Computed values

Formula, Symmetry, Theory, ΔE(VB1–VB2) [eV]
Na2TlInSe4, No. 82, r2SCAN+rVV10, 0.36
Ag2Hf3OF12, R-3m, r2SCAN, 0.00
K2Ag2ThTe4, No. 12, r2SCAN+rVV10, 0.40
BaSrMgSi2O7, P21, r2SCAN, 0.00
Na2Y2ZrSe6, No. 12, r2SCAN+rVV10, 0.00
AgCuGa2Te2Se2, C2, r2SCAN+rVV10, 0.01
Na3LaAc2Te6, No. 12, r2SCAN+rVV10, 0.03
RbKBeH4, Cmcm, r2SCAN, 0.14
ordered ZnSn0.5Ge0.5As2, No. 82, r2SCAN, 0.00
Lu2WO6, No. 13, r2SCAN, 0.00
Ta2O2(SO4)3, Pna21, r2SCAN, 0.00
Rb2Ca(CO3)2, No. 166, r2SCAN, 0.11
K2ReH9, P-62m, r2SCAN, 0.01
TlGa3I4, No. 65, r2SCAN+rVV10, 0.12
LiInGe2O6, No. 15, r2SCAN, 0.15
GeO2, No. 20, r2SCAN, 0.06